Simulation summary

[PET-MAD-S 1.6+D3(BJ) (machine-learned potential)] Ca2WMoO8 (C2), -1.2% uniaxial strain along [010]: mean atomic volume = 13.4 A^3/atom
[DFT-PBEsol] CuTaCo₂ (P4/mmm) (remark: doubtful: it includes the strain energy of another functional's geometry): heat of formation = -0.09 eV per atom
[DFT-PBE] Ga₂BAs₂Sb (Cm) (remark: doubtful): DOS within ~0.2 eV of E_F = 0.044 states/eV per atom
[HSE06@PBE] thortveitite-type In₂Si₂O₇, (100) in-plane biaxial strain of +2.25%, no out-of-plane cell relaxation: calculated bandgap = 4.02 eV
[DFT-PBEsol] ErZnPb (F-43m) (remark: not the ground state): heat of formation = -0.36 eV per atom
[SevenNet-0 (machine-learned potential)] Sc₃InYN₅ (R3m): elastic stiffness constant C44 = 82.82 GPa, ν_H = 0.286, longitudinal wave velocity of the polycrystalline aggregate = 7.344 km s⁻¹, polycrystalline transverse sound velocity = 4.021 km s⁻¹, Debye temperature from elastic wave velocities = 576.5 K
[PBE+rVV10L] VPt₂Se₆ (C2/m), -1.5% (001) biaxial strain: DOS within ~0.2 eV of E_F = 0.456 states/eV per atom, near-E_F spin polarization = 66.83 %, largest local spin magnetic moment μ_spin = 1.419 μ_B
[DFT-PBEsol] HgZnTe2 (R3m), +2.4% biaxial strain in the (0001) plane (remark: without LO-TO splitting): highest-frequency Γ mode without LO–TO splitting = 173 cm⁻¹
[DFT-PBE] ScIn₂GaO₆ (R3), -1.2% (0001) biaxial strain: out-of-plane strain ε_⊥ for the (0001) orientation = 1.106 %
[SevenNet-0 (machine-learned potential)] InAlSe₃ (P6₃/mmc): min. optical phonon freq. at Γ (imag. as negative) = 28.82 cm⁻¹
[DFT-PBEsol] SnO₂ (P4₂/nmc), fixed ZrO₂ cell: elastic stiffness constant C11 = 297.3 GPa, elastic stiffness constant C12 = 258.5 GPa, elastic stiffness constant C13 = 85.82 GPa, elastic stiffness constant C33 = 301.7 GPa, elastic stiffness constant C44 = -5.45 GPa
[SevenNet-l3i5 (machine-learned potential)] Cu₄InGa₃O₈ (P-3m1), +1.5% (0001) biaxial strain: mean atomic volume = 12.3 A^3/atom
[revPBE] Na8SeS3 (Pm-3m): conduction-band effective mass = 0.29 m_e
[DFT (r2SCAN)] NbZr₃O₈ (I4/mmm) (remark: doubtful: it includes the strain energy of another functional's geometry): heat of formation = -3.39 eV per atom
[PET-MAD-S 1.6 (machine-learned potential)] CoNiSi₂ (Pmn2₁), -1% (001) biaxial strain: mean atomic volume = 11.5 A^3/atom
[PET-OMat-S (machine-learned potential)] In₂Al₅As₅Sb₂ (R3m), -1% (0001) biaxial strain: mean atomic volume = 26.6 A^3/atom